Compound	Symmetry	System	Theory	Remark	Formation energy from the elements [eV/atom]
potassium silver oxide K7AgO4	Imm2, No. 44	-	r²SCAN+rVV10	doubtful: it includes the strain energy of another functional's geometry	-1.03
AlBN2	Pmma	-	DFT (LDA)	doubtful: it includes the strain energy of another functional's geometry	-1.25
WMo5	P-3m1	-	RPA@r²SCAN	-	-0.01
potassium barium arsenide KBaAs	P-62m, No. 189	-	DFT (LDA)	doubtful: it includes the strain energy of another functional's geometry	-0.79
manganese hafnium tungsten oxide Mn2HfWO8	Cmmm, No. 65	-	DFT-r2SCAN	-	-2.59
AlIn2P2As	Cm, No. 8	-	DFT-HSE06	-	-0.45
GaSF	Amm2, No. 38	-	rev-vdW-DF2	-	-1.33
intermetallic Hf2Mn	I4/mmm, No. 139	-	AM05	-	-0.06
calcium chromium fluoride CaCrF6	R-3, No. 148	-	DFT-PBEsol	-	-3.03
intermetallic SrAuZn2Ga	I4mm, No. 107	-	DFT-HSE06	-	-0.43
intermetallic TiMoIr2Co4	Amm2, No. 38	-	DFT-PBEsol	-	-0.32
chromium copper germanide Cr2Cu3Ge	P63/mmc, No. 194	-	WC	not the ground state	0.25
calcium scandium titanium phosphide CaSc2TiP4	P2/m, No. 10	-	MACE-MPA-0 (machine-learned potential)	-	-1.21
Ti4VSe8	C2/m	-	PET-OMat-S (machine-learned potential)	-	-1.09
MnFeCo4Ga2	R-3m	R-3m order with 50% unlike pairs	r²SCAN+rVV10	doubtful: it includes the strain energy of another functional's geometry	-0.24
intermetallic PdCo2PtSn2	P3m1, No. 156	-	DFT-r2SCAN	-	-0.07
intermetallic NiCu5	R32, No. 155	-	OFR2	-	0.02
zirconium molybdenum germanide Zr2MoGe6	C222, No. 21	-	PET-OMat-S (machine-learned potential)	-	-0.40
AlGa4BAs6	P3m1, No. 156	-	vdW-DF2	-	-0.21
yttrium scandium bismuth arsenide Y5Sc3Bi6As2	R-3m, No. 166	-	BEEF-vdW	doubtful: it includes the strain energy of another functional's geometry	-0.84
Sn4TaS7Se3	P3m1, No. 156	-	HSE06+D3(BJ)	doubtful: it includes the strain energy of another functional's geometry	-0.62
vanadium germanide VGe2	Fddd, No. 70	-	DFT-PBEsol	-	-0.24
cadmium mercury zinc sulfide Cd3HgZn6S10	Pm, No. 6	-	BLYP	doubtful: it includes the strain energy of another functional's geometry	-0.69
La2MnIr3As4	P-4m2	-	DFT-PBEsol	-	-0.79